{"compound": "Sr2ZnSbP", "space_group": "P21/m", "method": "r2SCAN+rVV10", "electric field gradient Vzz at Zn [×10²¹ V/m²]": 11.7, "zinc electric field gradient (EFG) asymmetry parameter": 0.58, "modulus of the zinc nuclear quadrupole coupling e²Qq/h [MHz]": 34.7, "position of the highest-frequency peak in the zinc NQR spectrum [MHz]": 9.82, "electric field gradient Vzz at Sb [×10²¹ V/m²]": 7.19, "antimony electric field gradient (EFG) asymmetry parameter": 0.71}
{"compound": "Rh3Zn", "space_group": "Cmmm", "method": "r²SCAN", "electric field gradient Vzz at Zn [×10²¹ V/m²]": 3.02, "zinc electric field gradient (EFG) asymmetry parameter": 0.08, "modulus of the zinc nuclear quadrupole coupling e²Qq/h [MHz]": 8.90, "position of the highest-frequency peak in the zinc NQR spectrum [MHz]": 2.67}
{"compound": "Sr3Ag3Ga", "space_group": "C2/m", "method": "r²SCAN", "electric field gradient Vzz at Ga [×10²¹ V/m²]": 5.38, "gallium electric field gradient (EFG) asymmetry parameter": 0.09, "modulus of the gallium nuclear quadrupole coupling e²Qq/h [MHz]": 22.2, "position of the highest-frequency peak in the gallium NQR spectrum [MHz]": 11.1}
{"compound": "Y2Ir3CuSi4", "space_group": "P-4m2", "method": "r²SCAN", "electric field gradient Vzz at Y [×10²¹ V/m²]": 4.67, "yttrium electric field gradient (EFG) asymmetry parameter": 0.45, "electric field gradient Vzz at Cu [×10²¹ V/m²]": 3.32, "copper electric field gradient (EFG) asymmetry parameter": 0.00, "modulus of the copper nuclear quadrupole coupling e²Qq/h [MHz]": 17.7, "position of the highest-frequency peak in the copper NQR spectrum [MHz]": 8.83}
{"compound": "CePd2Ga3", "space_group": "P6/mmm", "method": "r²SCAN", "electric field gradient Vzz at Pd [×10²¹ V/m²]": -2.30, "palladium electric field gradient (EFG) asymmetry parameter": 0.15, "modulus of the palladium nuclear quadrupole coupling e²Qq/h [MHz]": 36.8, "position of the highest-frequency peak in the palladium NQR spectrum [MHz]": 11.0, "electric field gradient Vzz at Ga [×10²¹ V/m²]": -6.35, "gallium electric field gradient (EFG) asymmetry parameter": 0.25}
{"compound": "Dy2FeC4", "space_group": "Ibam", "method": "r²SCAN", "electric field gradient Vzz at Fe [×10²¹ V/m²]": -7.69, "iron electric field gradient (EFG) asymmetry parameter": 0.32}
{"compound": "MnFe3", "space_group": "P-6m2", "method": "r²SCAN", "electric field gradient Vzz at Mn [×10²¹ V/m²]": -0.17, "manganese electric field gradient (EFG) asymmetry parameter": 0.00, "modulus of the manganese nuclear quadrupole coupling e²Qq/h [MHz]": 1.35, "position of the highest-frequency peak in the manganese NQR spectrum [MHz]": 0.405}
{"compound": "Zr5SiSb2", "space_group": "I4/mcm", "method": "r²SCAN", "electric field gradient Vzz at Si [×10²¹ V/m²]": 4.41, "silicon electric field gradient (EFG) asymmetry parameter": 0.00, "electric field gradient Vzz at Sb [×10²¹ V/m²]": 12.1, "antimony electric field gradient (EFG) asymmetry parameter": 0.98, "modulus of the antimony nuclear quadrupole coupling e²Qq/h [MHz]": 159, "position of the highest-frequency peak in the antimony NQR spectrum [MHz]": 42.1}
{"compound": "YAg2SnSe4", "space_group": "P2/m", "method": "r²SCAN", "electric field gradient Vzz at Y [×10²¹ V/m²]": 1.49, "yttrium electric field gradient (EFG) asymmetry parameter": 0.48, "electric field gradient Vzz at Sn [×10²¹ V/m²]": 1.05, "tin electric field gradient (EFG) asymmetry parameter": 0.97}
{"compound": "Ti4VAl3", "space_group": "Pmma", "method": "r²SCAN", "electric field gradient Vzz at V [×10²¹ V/m²]": -1.35, "vanadium electric field gradient (EFG) asymmetry parameter": 0.26, "modulus of the vanadium nuclear quadrupole coupling e²Qq/h [MHz]": 1.70, "position of the highest-frequency peak in the vanadium NQR spectrum [MHz]": 0.362}
{"compound": "Fe2NiB", "space_group": "Pnma", "method": "r²SCAN", "electric field gradient Vzz at Fe [×10²¹ V/m²]": 3.77, "iron electric field gradient (EFG) asymmetry parameter": 0.92, "electric field gradient Vzz at Ni [×10²¹ V/m²]": -0.81, "nickel electric field gradient (EFG) asymmetry parameter": 0.98, "modulus of the nickel nuclear quadrupole coupling e²Qq/h [MHz]": 3.19, "position of the highest-frequency peak in the nickel NQR spectrum [MHz]": 1.83}
{"compound": "MnIr3Zn2", "space_group": "Cmmm", "method": "r²SCAN", "electric field gradient Vzz at Mn [×10²¹ V/m²]": -0.38, "manganese electric field gradient (EFG) asymmetry parameter": 0.53, "modulus of the manganese nuclear quadrupole coupling e²Qq/h [MHz]": 3.05, "position of the highest-frequency peak in the manganese NQR spectrum [MHz]": 0.870}
{"compound": "Y2HfRh5Ga2", "space_group": "P4/mbm", "method": "r²SCAN", "electric field gradient Vzz at Ga [×10²¹ V/m²]": -2.57, "gallium electric field gradient (EFG) asymmetry parameter": 0.41, "modulus of the gallium nuclear quadrupole coupling e²Qq/h [MHz]": 10.6, "position of the highest-frequency peak in the gallium NQR spectrum [MHz]": 5.46}
{"compound": "SrLaON", "space_group": "R3m", "method": "r²SCAN", "electric field gradient Vzz at N [×10²¹ V/m²]": 1.41, "nitrogen electric field gradient (EFG) asymmetry parameter": 0.00, "modulus of the nitrogen nuclear quadrupole coupling e²Qq/h [MHz]": 0.697, "position of the highest-frequency peak in the nitrogen NQR spectrum [MHz]": 0.523}
{"compound": "HfRh6SiP3", "space_group": "P-6", "method": "r²SCAN", "electric field gradient Vzz at Hf [×10²¹ V/m²]": -3.13, "hafnium electric field gradient (EFG) asymmetry parameter": 0.00, "modulus of the hafnium nuclear quadrupole coupling e²Qq/h [MHz]": 255, "position of the highest-frequency peak in the hafnium NQR spectrum [MHz]": 54.6, "electric field gradient Vzz at Si [×10²¹ V/m²]": -0.22, "silicon electric field gradient (EFG) asymmetry parameter": 0.00}
{"compound": "AgSnSeF", "space_group": "P4/nmm", "method": "r²SCAN", "electric field gradient Vzz at Ag [×10²¹ V/m²]": -1.72, "silver electric field gradient (EFG) asymmetry parameter": 0.00, "electric field gradient Vzz at Sn [×10²¹ V/m²]": 5.51, "tin electric field gradient (EFG) asymmetry parameter": 0.00, "electric field gradient Vzz at Se [×10²¹ V/m²]": 8.35, "selenium electric field gradient (EFG) asymmetry parameter": 0.00}
{"compound": "SmNi4Sn2", "space_group": "I4/mcm", "method": "r²SCAN", "electric field gradient Vzz at Ni [×10²¹ V/m²]": -1.92, "nickel electric field gradient (EFG) asymmetry parameter": 0.04, "modulus of the nickel nuclear quadrupole coupling e²Qq/h [MHz]": 7.52, "position of the highest-frequency peak in the nickel NQR spectrum [MHz]": 3.76, "electric field gradient Vzz at Sn [×10²¹ V/m²]": 9.94, "tin electric field gradient (EFG) asymmetry parameter": 0.26}
{"compound": "NaLiYb2F8", "space_group": "Cmcm", "method": "r²SCAN", "electric field gradient Vzz at Na [×10²¹ V/m²]": 0.72, "sodium electric field gradient (EFG) asymmetry parameter": 0.91, "modulus of the sodium nuclear quadrupole coupling e²Qq/h [MHz]": 1.81, "position of the highest-frequency peak in the sodium NQR spectrum [MHz]": 1.02, "electric field gradient Vzz at Li [×10²¹ V/m²]": -0.21, "lithium electric field gradient (EFG) asymmetry parameter": 0.28}
{"compound": "Cs2InVI6", "space_group": "C2/m", "method": "r2SCAN+U+rVV10", "electric field gradient Vzz at Cs [×10²¹ V/m²]": -0.55, "cesium electric field gradient (EFG) asymmetry parameter": 0.69, "modulus of the cesium nuclear quadrupole coupling e²Qq/h [MHz]": 0.046, "position of the highest-frequency peak in the cesium NQR spectrum [MHz]": 0.009, "electric field gradient Vzz at In [×10²¹ V/m²]": -0.62, "indium electric field gradient (EFG) asymmetry parameter": 0.93}
{"compound": "MgPdF6", "space_group": "R-3", "method": "r²SCAN", "electric field gradient Vzz at Mg [×10²¹ V/m²]": -0.189, "magnesium electric field gradient (EFG) asymmetry parameter": 0.00, "modulus of the magnesium nuclear quadrupole coupling e²Qq/h [MHz]": 0.911, "position of the highest-frequency peak in the magnesium NQR spectrum [MHz]": 0.273, "electric field gradient Vzz at F [×10²¹ V/m²]": 22.3, "fluorine electric field gradient (EFG) asymmetry parameter": 0.14}
{"compound": "Gd2H2ICl3", "space_group": "P3m1", "method": "r2SCAN+rVV10", "electric field gradient Vzz at I [×10²¹ V/m²]": 12.6, "iodine electric field gradient (EFG) asymmetry parameter": 0.00, "modulus of the iodine nuclear quadrupole coupling e²Qq/h [MHz]": 209, "position of the highest-frequency peak in the iodine NQR spectrum [MHz]": 62.8}
{"compound": "Sc5MgIn2", "space_group": "Amm2", "method": "r²SCAN", "electric field gradient Vzz at Mg [×10²¹ V/m²]": -0.29, "magnesium electric field gradient (EFG) asymmetry parameter": 0.86, "modulus of the magnesium nuclear quadrupole coupling e²Qq/h [MHz]": 1.41, "position of the highest-frequency peak in the magnesium NQR spectrum [MHz]": 0.383}
{"compound": "La5IrGa2", "space_group": "Pbam", "method": "r²SCAN", "electric field gradient Vzz at Ga [×10²¹ V/m²]": 2.28, "gallium electric field gradient (EFG) asymmetry parameter": 0.69, "modulus of the gallium nuclear quadrupole coupling e²Qq/h [MHz]": 9.44, "position of the highest-frequency peak in the gallium NQR spectrum [MHz]": 5.08}
{"compound": "BaCa2ZnS4", "space_group": "Cmcm", "method": "r²SCAN", "electric field gradient Vzz at Ba [×10²¹ V/m²]": 1.05, "barium electric field gradient (EFG) asymmetry parameter": 0.44, "modulus of the barium nuclear quadrupole coupling e²Qq/h [MHz]": 6.01, "position of the highest-frequency peak in the barium NQR spectrum [MHz]": 3.10, "electric field gradient Vzz at Ca [×10²¹ V/m²]": 1.32, "calcium electric field gradient (EFG) asymmetry parameter": 0.11}